Calculated properties

Formula	Case	Functional	Remark	Reactive adsorption energy from the gas (negative if exothermic) [eV]
acetic acid adsorbed on bare wurtzite ZnO(10-10)	coverage 0.75 per nm², reacted: split into C2H3O2 (on Zn) and H (on O), 1 O-H bond opened	HSE06-D3//r2SCAN+rVV10	not checked against measurements	-2.34
Al₂Cl₆ on the (101) face of low-cristobalite SiO₂ bearing 4.9 single silanol groups per nm²	coverage 0.61 per nm², reacted: split into 2 × AlCl3 (on O), 2 Al-Cl bonds opened	RPBE-D3//r2SCAN+rVV10	the same calculation in r2SCAN+rVV10 missed its lab check; other products may be lower	-1.49
bare m-HfO₂(1̄11) with adsorbed SiH₄	coverage 0.76 per nm², reacted: split into SiH3 (on O) and H (on Hf), 1 Si-H bond opened	rev-vdW-DF2//r2SCAN+rVV10	not checked against measurements; other products may be lower	-0.67
HBr on rutile-phase SnO₂(110) bearing 4.7 singly coordinated OH and 4.7 bridging OH per nm²	coverage 0.78 per nm², reacted: split into Br (unbound) and H (on O), 1 Br-H bond opened	HSE06-D3//r2SCAN+rVV10	not checked against measurements; depends on the slab's thickness; other products may be lower	-1.00
NiCp2 adsorbed on Si(100)-(2×1), with one OH and one H on each dimer, and every OH on the same side of the row	coverage 0.85 per nm², reacted: 2 of its C on 1 Si, inserted into a surface bond, and in the adsorbate 2 Ni-C bonds opened, and in the surface 1 Si-Si bond opened	HSE06-D3//r2SCAN+rVV10	not checked against measurements; other products may be lower	-0.59
Hf(OtBu)4 adsorbed on hydroxylated anatase TiO2(001), with 4.7 terminal OH per nm²	coverage 0.39 per nm², reacted: HfC16H37O4 (with H from the surface, on O)	HSE06-D3//r2SCAN+rVV10	not checked against measurements; the real surface's reconstruction is left out; other products may be lower	-1.81
SiH₃ on Ru(0001) precovered with 0.25 ML O in hcp sites, (2×2) cell	coverage 0.99 per nm², reacted: split into SiH2 (on O and Ru) and H (on Ru), 1 Si-H bond opened	RPBE	not checked against measurements; other products may be lower	-3.28
atomic F on the (101̄0) surface of GaN whose topmost Ga and N atoms each carry one NH₂ and one H, respectively	coverage 1.01 per nm², reacted: on 1 Ga, H2N came loose from the slab, and in the surface 1 Ga-N bond opened	RPBE-D3//r2SCAN+rVV10	not checked against measurements; other products may be lower	-2.51
hexafluorobutadiene adsorbed on bare β-Ga2O3(010)	coverage 0.73 per nm², reacted: split into F (on Ga) and C4F5 (on Ga and O), 1 C-F bond opened	r2SCAN+rVV10	not checked against measurements; the surface is metastable, as it has a lower form; other products may be lower	-3.83
O₂ adsorbate on a bare β-Si₃N₄(0001) slab	coverage 0.67 per nm², reacted: split into O (on N and Si) and O (on Si), 1 O-O bond opened	RPBE-D3//r2SCAN+rVV10	not checked against measurements; the surface is metastable, as it has a lower form; other products may be lower	-2.14
Mg(EtCp)2 adsorbed on bare Cu(111)	coverage 0.67 per nm², reacted: split into MgC7H9 (on Cu) and C7H9 (on Cu), 5 Mg-C bonds opened	vdW-DF2	the same calculation in r2SCAN+rVV10 missed its lab check; other products may be lower	-0.79
GaEt3 adsorbed on bare Mo(110)	coverage 0.89 per nm², reacted: split into GaC4H10 (on Mo) and C2H5 (on Mo), 1 Ga-C bond opened	rev-vdW-DF2	the same calculation in r2SCAN+rVV10 missed its lab check; other products may be lower	-2.92